Q: What does DFT (r2SCAN) give for RbCoOsP2 [I-4m2, no. 119]?
A: The interband ε2 (3 eV) is 7.3 and the interband ε2 (5 eV) is 4.0.

Task: estimate the r2SCAN+rVV10 result for Hg5In4Cl4 [C2/m, no. 12].
Answer: nearest neighbours (In–Cl) 2.72 Å, nearest neighbours (Hg–In) 2.98 Å and nearest neighbours (Hg–Hg) 3.02 Å

Task: estimate the DFT (r2SCAN) result for CsGa(SO4)2 [P-3, no. 147].
Answer: electron mass (in the ab plane) 0.63 m_e and electron mass (along c) 0.71 m_e

Q: What does r2SCAN+rVV10 give for LaErTe3 [Cmcm] (remark: 4f levels left out)?
A: The energy above hull is 2 meV/atom, the density is 6.92 g/cm³ and the formation energy with spin-orbit coupling is -1.753 eV/atom.

Task: estimate the DFT (r2SCAN) result for Li2HfSe2S [Immm, no. 71].
Answer: mean Bader charge (Li) 0.90 e, mean Bader charge (Hf) 2.18 e, mean Bader charge (Se) -1.28 e and mean Bader charge (S) -1.43 e

Q: What does DFT (r2SCAN) give for RbK2AuO2 [Pnnm, no. 58]?
A: The shear modulus is 12.8 GPa, the Young's modulus is 32.9 GPa, the Poisson ratio is 0.29, the density is 4.68 g/cm³, the hydrostatic bulk modulus is 25.2 GPa and the universal anisotropy index is 2.2.

Q: What does DFT (r2SCAN) give for Sc2Rh2In3 [C2/m, no. 12]?
A: The wavelength (dip in reflectance) is 600 nm and the reflectance (dip in reflectance) is 46 %.

Q: What does DFT (r2SCAN) give for Sr2Rh2Sn3 [C2/m, no. 12]?
A: The permittivity at 633 nm (ε1) is 2.5 and the permittivity at 633 nm (ε2) is 14.

Q: What does DFT (r2SCAN) give for Ca2PdPt3Ga4 [P-4m2, no. 115]?
A: The permittivity at 633 nm (ε1) is -13 and the permittivity at 633 nm (ε2) is 14.

Q: What does hybrid DFT (HSE06) give for La2Pu2O7 [Fd-3m]?
A: The calculated least direct gap is 2.96 eV.

Task: estimate the DFT (r2SCAN) result for Mn2Fe2Ru [C2/m].
Answer: net moment 0.0 μB per atom

Task: estimate the r2SCAN+rVV10 result for K2CaSn2S4 [C2/m, no. 12].
Answer: electron mass (along b) 0.21 m_e, electron mass (at 6° from c) 0.98 m_e and electron mass (at 6° from the normal to the bc plane) 2.5 m_e

In experiments on PbS (phase not stated), the band gap is 0.4 eV (195 K). In experiments on PbS (rocksalt, Fm-3m), the smallest direct gap is 0.41 eV (300 K, direct).
Q: What does r2SCAN+rVV10 give for PbS [P21/m, no. 11]?
A: The calculated least direct gap is 1.05 eV and the calculated band gap with spin-orbit coupling is 0.82 eV.

Q: What does DFT (r2SCAN) give for Ca4PtAg3 [Pm]?
A: The width of hyperbolic range is 0.00 eV and the mean interband ε2 from 800 to 2500 nm is 30.

Task: estimate the r2SCAN + spin-orbit coupling result for PaS4I [P21/m].
Answer: valence spin splitting 0.00 meV, valence spin splitting coefficient α 0.00 eV Å, conduction spin splitting 0.00 meV and conduction spin splitting coefficient α 0.00 eV Å

Q: What does r2SCAN+rVV10 give for GaHPo [Cm, no. 8]?
A: The hole mass (at 24° from the normal to the bc plane) is 1.5 m_e, the hole mass (along b) is 1.6 m_e and the hole mass (at 10° from [10−1]) is 2.6 m_e.

Task: estimate the DFT (r2SCAN) result for MgPd4Ag [Cmmm].
Answer: mean Bader basin volume (Mg) 5.5 Å³, mean Bader basin volume (Pd) 17.4 Å³ and mean Bader basin volume (Ag) 17.6 Å³

Task: estimate the DFT (r2SCAN) result for YCu2Zn [Pnma].
Answer: states at the Fermi level 0.47 per eV per atom

Q: What does DFT (r2SCAN) give for La2Ag3InAl4 [P-4m2, no. 115]?
A: The volume is 22 Å³ per atom.

Q: What does DFT (r2SCAN) give for Li2Sr3In [P-3m1, no. 164]?
A: The absorption of a small sphere in water (400 to 700 nm) is 41 μm²/μm³ and the absorption of a small sphere in water (700 to 1350 nm) is 12 μm²/μm³.

Q: What does r2SCAN shifted to the HSE06 gap give for Gd2W4O15 [P21/c, no. 14]?
A: The refractive index at long wavelengths is 1.90, the electronic permittivity is 3.61, the refractive index at 589 nm is 1.94, the birefringence at long wavelengths is 0.061, the birefringence at 589 nm is 0.065 and the Abbe number is 34.

Task: estimate the DFT (r2SCAN) result for LiMnSb [P4/nmm, no. 129].
Answer: bulk over shear modulus 1.50, longitudinal sound speed 3.98 km/s, transverse sound speed 2.36 km/s, mean sound speed 2.62 km/s, Debye temperature 276 K and minimum lattice thermal conductivity 0.61 W/(m K)

Q: What does r2SCAN+rVV10 give for Ba2LaSe3 [P-3m1, no. 164]?
A: The reflectance (450 nm) is 15 %, the reflectance (550 nm) is 7 %, the reflectance (633 nm) is 8 % and the reflectance (650 nm) is 9 %.

Task: estimate the DFT (r2SCAN) result for Sr3ScAl2O8 [C2/c].
Answer: effective density of valence states at 300 K 7.7e+19 per cm³, distance to the next valence band of its spin 0.06 eV and distance to the valence top of the other spin 0.03 eV

Q: What does DFT (r2SCAN) give for MgCoNiSn [F-43m, no. 216]?
A: The states at Fermi level with spin-orbit coupling is 0.27 per eV per atom.

Task: estimate the DFT (r2SCAN) result for Hf4TaRu5 [P4/mmm, no. 123].
Answer: mean Bader basin volume (Hf) 12.8 Å³, mean Bader basin volume (Ta) 13.8 Å³ and mean Bader basin volume (Ru) 20.2 Å³

Task: estimate the r2SCAN+U result for V(PO4)F [P-1, no. 2].
Answer: elastic constant (C44) 61.7 GPa, elastic constant (C55) 68.6 GPa, elastic constant (C66) 19.2 GPa, elastic constant (C14) -9.3 GPa, elastic constant (C15) -29.3 GPa and elastic constant (C16) 25.4 GPa

Q: What does DFT (r2SCAN) give for K3CrH7 [Fmm2, no. 42]?
A: The field gradient Vzz (Cr) is 4.03 ×10²¹ V/m², the field gradient's asymmetry (Cr) is 0.10, the quadrupole coupling size (Cr) is 14.6 MHz and the highest NQR line (Cr) is 7.32 MHz.

Q: What does r2SCAN+rVV10 give for AuSb2Xe2F12 [P-1, no. 2]?
A: The shear modulus is 8.9 GPa, the Young's modulus is 22.7 GPa, the Poisson ratio is 0.27, the density is 5.17 g/cm³, the hydrostatic bulk modulus is 16.3 GPa and the universal anisotropy index is 1.6.

Task: estimate the hybrid DFT (HSE06) result for Li3Mn2PuS6 [C2/m, no. 12].
Answer: calculated band gap 0.0 eV

Task: estimate the r2SCAN+rVV10 result for CsNdTe2 [R-3m].
Answer: bulk over shear modulus 1.73, longitudinal sound speed 3.11 km/s, transverse sound speed 1.78 km/s, mean sound speed 1.97 km/s, Debye temperature 170 K and minimum lattice thermal conductivity 0.31 W/(m K)

Task: estimate the r2SCAN+rVV10 result for KTlGa2Br8 [R-3, no. 148].
Answer: volume 33 Å³ per atom